| Crystal | Space group | Case | Functional | *OH adsorption energy ΔE from RPBE [eV] |
|---|---|---|---|---|
| orthorhombic CaLaGe2 | Amm2, no. 38 | (001)-oriented surface | RPBE | -1.71 |